DFT results

## BaCaCuSb2 (Cmc21)
r2SCAN+rVV10 results
permittivity at 633 nm (ε1): 7.9
permittivity at 633 nm (ε2): 5.9